[DFT (LDA)] triclinic W2SeSTe2 (space group P1, no. 1) (remark: doubtful: it includes the strain energy of another functional's geometry): mixing energy relative to WSeTe and WSTe in the Pm structure = 2.166 meV/atom